First-principles data

LDA gives a nanosheet of AlScCl6 (remark: doubtful) a directionally averaged hole effective mass (harmonic mean) of 0.949 m_e.
r2SCAN predicts that ZrFe2Ge (Fm-3m) has a directionally averaged hole effective mass (harmonic mean) of 0.368 m_e, a Voigt–Reuss–Hill shear modulus of 116.6 GPa, a VRH-averaged elastic modulus E of 294.3 GPa, an elastic stiffness coefficient c11 of 373.5 GPa and an elastic stiffness coefficient c12 of 122.5 GPa.
r2SCAN gives chalcopyrite ZnSiP2 (I-42d) (+1.6% biaxial strain in the (001) plane) a directionally averaged hole effective mass (harmonic mean) of 0.281 m_e, an energy relative to the unstrained structure of 4.339 meV/atom and a half-trace of the in-plane stress tensor (compression negative) of 2.248 GPa. Measurements on unstrained ZnSiP2 (I-42d) find a hole mass of 0.4 m_e.
PBEsol gives SnGe3O8 (C2/m, #12) (+2% uniaxial strain along [100], other dimensions held) a directionally averaged hole effective mass (harmonic mean) of 1.413 m_e, an energy relative to the unstrained structure of 2.845 meV/atom and a uniaxial tensile stress (negative in compression) of 5.053 GPa.
WC predicts that wurtz-stannite Ag2HgGeS4 (Pmn21) has a directionally averaged hole effective mass (harmonic mean) of 0.229 m_e.
r²SCAN+D3(BJ) gives krypton (P63/mmc, #194) (+1% uniaxial strain along [1-100]) a directionally averaged hole effective mass (harmonic mean) of 2.286 m_e, an energy relative to the unstrained structure of 0.072 meV/atom and a uniaxial tensile stress (negative in compression) of 0.048 GPa.
rVV10 predicts that C12H4Cl4S4 (P21/c, #14) (at 1 GPa) (remark: doubtful) has a directionally averaged hole effective mass (harmonic mean) of 5.024 m_e.
TASK gives Sn2HfS5Se (Cm, #8) (at 1.5 GPa) a directionally averaged hole effective mass (harmonic mean) of 0.655 m_e.